{"formula": "2H-TaS2", "sg": "P63/mmc", "xc": "PBEsol", "DOS within ~0.2 eV of EF [states/eV per atom]": 0.743}
{"formula": "transjordanite (Ni2P)", "case": "lattice fixed to that of Mn2P", "xc": "PW91", "DOS within ~0.2 eV of EF [states/eV per atom]": 0.697}
{"formula": "Cu2MgSiS4", "sg": "P-3m1", "xc": "optB88-vdW", "DOS within ~0.2 eV of EF [states/eV per atom]": 0.432}
{"formula": "FeCoNi", "sg": "Imm2", "xc": "LDA", "remark": "doubtful", "DOS within ~0.2 eV of EF [states/eV per atom]": 1.685, "spin polarization P close to the Fermi level [%]": -10.28}
{"formula": "Rh2Pt", "sg": "R32", "xc": "r2SCAN+rVV10", "DOS within ~0.2 eV of EF [states/eV per atom]": 1.917}
{"formula": "NaAs", "sg": "P4/mmm", "xc": "PW91", "DOS within ~0.2 eV of EF [states/eV per atom]": 0.294, "⟨vF⟩ [10⁵ m/s]": 11.03}
{"formula": "TiReS4", "case": "2D slab", "xc": "LDA", "DOS within ~0.2 eV of EF [states/eV per atom]": 0.313}
{"formula": "TaGe2", "sg": "I4/mmm", "case": "+3% strain along [100], no Poisson relaxation", "xc": "rev-vdW-DF2", "DOS within ~0.2 eV of EF [states/eV per atom]": 0.300, "⟨vF⟩ [10⁵ m/s]": 7.575, "E(ε) − E(0) [meV atom⁻¹]": 10.57, "uniaxial stress (tension positive) [GPa]": 6.401}
{"formula": "Cu3PAs", "sg": "P-6m2", "xc": "PBE+D3", "DOS within ~0.2 eV of EF [states/eV per atom]": 0.771}
{"formula": "Ce3Sn", "sg": "Pm-3m", "xc": "r2SCAN", "DOS within ~0.2 eV of EF [states/eV per atom]": 1.873, "⟨vF⟩ [10⁵ m/s]": 2.152, "spin polarization P close to the Fermi level [%]": 26.74, "largest single-site spin moment (m_max) [μB]": 0.907}
{"formula": "VNbSe4", "sg": "P-6m2", "case": "-0.8% isotropic strain within the (0001) plane", "xc": "LDA", "DOS within ~0.2 eV of EF [states/eV per atom]": 0.781, "spin polarization P close to the Fermi level [%]": -14.25, "largest single-site spin moment (m_max) [μB]": 0.684}
{"formula": "Ga2AlInAs3Sb", "sg": "Pmm2", "case": "-3% isotropic strain within the (010) plane", "xc": "PBEsol", "DOS within ~0.2 eV of EF [states/eV per atom]": 0.043, "average in-plane stress (tensile positive) [GPa]": -3.743}